r2SCAN run on amorphous multicomponent oxide with In, Ga and Zn cations in a mole ratio of 1:1:2, O atom (bonded to 2 In, 1 Ga and 1 Zn; 3.65 Å from the defect) at interstitial H (charge -1; as a hydroxyl; nearest metals Ga at 2.5 Å, Zn at 2.8 Å, In at 2.9 Å, Ga at 3.0 Å and Zn at 3.3 Å) (remark: not checked against measurements; a learned potential made the glass; metals trap two of the electrons, and in HSE06 such forms are almost never as stable as charge +1; includes a lasting rearrangement of the glass; without the cell's charged background, about 0.2 eV higher per unit of positive charge; with the core hole its sign may differ) finished: initial-state O 1s core-level shift (CLS) from the mean O binding energy in the defect-free film = 0.35 eV, change in the atom's initial-state O 1s binding energy on introducing the defect = 0.09 eV
RPBE-D3//r2SCAN+rVV10 run on SiMe3(NMe2) adsorbed on a free monolayer of MoS2, non-dissociative adsorption, θ = 0.72 nm⁻² (remark: not checked against measurements) finished: adsorption energy E_ads (negative = exothermic) = -0.61 eV
optB88-vdW//r2SCAN+rVV10 run on amorphous HfO2 with 6.7 OH per 100 Å² of surface, reaction O-H* + MoCl5 → O-MoCl4* + HCl at a full inhibitor layer of (dimethylamino)trimethylsilane (bound by SiMe3(NMe2) + H* → SiC3H9* + C2H7N; 2.5 per nm²), lateral cell area: 1.19 nm² (remark: not checked against measurements; from a constrained structure, not a true saddle; one patch of a glass that a learned potential made) finished: TS energy relative to separated reactants = -0.20 eV, energy barrier with respect to the adsorbed state = 0.72 eV, shift of the transition-state energy by the inhibitor, inhibited less uninhibited surface, each at its best site = 1.68 eV
optB88-vdW//rev-vdW-DF2 run on reaction Ru(CH2CHCH2)2(cod)(g) + 28 H2O(g) → Ru(s) + 14 CO2(g) + 39 H2(g), cod: 1,5-cyclooctadiene (remark: this method missed its lab check, putting depositions too far uphill) finished: electronic reaction energy ΔE_r = 11.71 eV, ΔG_rxn (200 °C, each gas at 1 bar) = -7.96 eV, ΔG_rxn (300 °C, each gas at 1 bar) = -10.61 eV, ΔG_rxn (400 °C, each gas at 1 bar) = -13.37 eV
r2SCAN + T-matrix and Boltzmann transport run on indium gallium zinc oxide (R3m, No. 160), aluminum replacing zinc, ordered approximant, +1 charged defect, excl. free-carrier scattering, directional avg. (remark: this method missed its lab check on dopants that give free carriers; the defect's scattering is probably a little low; the real, disordered material conducts heat much less well) finished: lattice thermal conductivity at 300 K for a defect concentration of 1 × 10¹⁷ cm⁻³ = 24.8 W/m·K, lattice thermal conductivity (LTC) with 1 × 10^18 defects/cm^3 at T = 300 K = 24.7 W/m·K, phonon contribution to the thermal conductivity at 300 K with 1 × 10¹⁹ defects per cm³ = 24.5 W/m·K, 300 K lattice thermal conductivity at a defect density of 1E20 cm-3 = 22.5 W/m·K, 300 K lattice thermal conductivity at a defect density of 1E21 cm-3 = 15.5 W/m·K
harmonic transition-state theory on r2SCAN+rVV10//rev-vdW-DF2 run on reaction HBr* → Br* + H* on Si-terminated C54-TiSi2(111) precovered with 8.8 Br per nm², simulation cell of 1.36 nm² in the surface plane (remark: the same calculation in rev-vdW-DF2 missed its lab check on clean surfaces' barriers; the surface itself rearranges; the layer has a lower arrangement that the search missed; the layer rearranges into a higher form than its reference, and a lower one may exist; the search may have missed a lower arrangement of the layer; may include a further rebuilding of the surface; the layer is metastable) finished: lg(k_rev/s⁻¹) at 300 °C, site-normalised, unit coverages = -4.6
a collision-limit estimate on ωB97M-V//PBE0-D3(BJ) with Lindemann falloff run on gas-phase reaction PhMe → cyclo[C(CH2)CHCHCHCHCH] + H (remark: not checked against measurements) finished: common logarithm of an upper bound to k in s⁻¹ at 300 °C, N2 bath gas at 100 Pa = -18.2
r2SCAN+rVV10//rev-vdW-DF2 run on adsorbed SiH3OCH(CH2N(CH3)2)(CH3) on the (111) surface of nickel (remark: the same calculation in rev-vdW-DF2 missed its lab check on binding energies) finished: G_ads (harmonic), 10 Pa, 200 °C = 0.32 eV, G_ads (harmonic), 10 Pa, 300 °C = 0.58 eV, G_ads (harmonic), 10 Pa, 400 °C = 0.83 eV
transition-state theory with Eckart tunneling on PBE0-D3(BJ)//ωB97X-D3(BJ) run on the gas-phase reaction SiCl3(CH2CH2CH3) + Si(OH)(CH3)(OSiH3)2 → Si(CH3)(OSiH3)2(OSiCl2(CH2CH2CH3)) + HCl, second reactant: a molecular model of a silanol beside a methyl; surface modeled: a low-k organosilicate (remark: not checked against measurements; part of the path wasn't followed, so the barrier may be higher) finished: log₁₀ of the second-order rate constant (cm³ molecule⁻¹ s⁻¹) in the infinite-pressure limit at 100 °C = -24.2, log₁₀ of the second-order rate constant (cm³ molecule⁻¹ s⁻¹) in the infinite-pressure limit at 200 °C = -22.8, log₁₀ of the second-order rate constant (cm³ molecule⁻¹ s⁻¹) in the infinite-pressure limit at 300 °C = -21.9, log₁₀ of the second-order rate constant (cm³ molecule⁻¹ s⁻¹) in the infinite-pressure limit at 400 °C = -21.2
PBEsol on rescaled r2SCAN geometries run on rhodium silicide (P213, No. 198), unsupported (111) film with a thickness of 1.08 nm, made, asymmetric slab of 16 atomic layers, Rh-terminated top surface cut 0.81 Å above the next Si layer finished: electronic density of states at the Fermi energy, N(E_F) = 0.541 states/(eV atom)
PBEsol ΔSCF on r2SCAN+rVV10 geometries run on Si(100)-(2×1), with one H on each dimer atom, Hf atom (in HfI3; bonded to 3 I, and to Si of the surface) of the adsorbed product of the step Si-H* + HfI4 → Si-HfI3* + HI, coverage 0.85 per nm² (remark: its lab check passed, but had no case like this; its calibration, in a metal, may not carry over; the product may have lower forms; less sure, as electrons probably drifted into a level that the hole pulls down; less sure for a transition metal in a compound) finished: Hf 4f7/2 core-electron binding energy (CEBE) from the adsorbate-free substrate's vacuum level on a scale anchored to one measured line = 21.05 eV
PBEsol on r2SCAN geometries run on SiC (P63mc), slip by 1/3[-1-123] on (11-22), between atomic planes 0.99 Å apart (remark: not checked against measurements) finished: unstable stacking fault energy γ_usf with in-plane relaxation also allowed = 4866 mJ/m²
HSE06 run on zinc-blende SiGe (F-43m), vacancy of Si, an ordered alloy, in its lowest form at each charge (remark: the spin is unsure; not checked against measurements) finished: formation energy change ΔE_form of the defect in charge state 0 for a -1.5% hydrostatic change in cell volume = -158 meV, formation energy change ΔE_form of the defect in charge state 0 for a +1.5% hydrostatic change in cell volume = 131 meV, strain-induced change in formation energy of the defect in charge state 0, most favourable orientation, (001) biaxial strain of -2% = -766 meV, strain-induced change in formation energy of the defect in charge state 0, most favourable orientation, (001) biaxial strain of +2% = 7 meV, formation enthalpy change of the defect in charge state 0 with uniaxial loading along [110] to -1% strain, preferred orientation = -168 meV, formation enthalpy change of the defect in charge state 0 with uniaxial loading along [110] to +1% strain, preferred orientation = 4 meV
ωB97M-V/SMD//B3LYP-D4 with 12 explicit outer waters plus a DLPNO-CCSD(T) correction found without them run on reaction [ZrF3(H2O)5]⁺ + F⁻ ⇌ [ZrF4(H2O)4] + H2O in aqueous solution (remark: the same calculation in ωB97M-V/SMD missed its lab check; the method's mean absolute error on like measurements is 2.3 log units) finished: decadic logarithm of the complexation constant at 25 °C = 8.6
r2SCAN ΔSCF on r2SCAN+rVV10 geometries run on bare (110)-oriented tungsten surface, surface W atom (bonded to 10 W, and to O, C and W of the adsorbate; 0.2 Å above the adsorbate-free surface's top heavy atom) beside the adsorbed product of the step W(CO)6 → W(CO)5* + CO*, adsorbed at an areal density of 0.88/nm² (remark: its lab check passed, but had no case like this; the product may have lower forms) finished: W 4f7/2 core-level binding energy relative to E_F (calibrated against one experimental peak) = 31.42 eV, W 4f7/2 binding energy shift relative to the substrate peak = 0.03 eV, initial-state contribution to the W 4f7/2 core-level shift relative to the substrate peak = 0.16 eV, relaxation contribution to the W 4f7/2 chemical shift with respect to the substrate peak = -0.13 eV
TASK run on vacant O site near the boundary between non-crystalline SiO2 and non-crystalline InGaZnO4, within non-crystalline InGaZnO4, 0.8 Å from interface no. 1 (remark: one site in one model; one charge is only metastable; the glass itself may hold the carrier; a lower structure may be missing; the same calculation in HSE06 missed its lab check) finished: defect level (+2/+1) above E_V of a-InGaZnO4 = 2.68 eV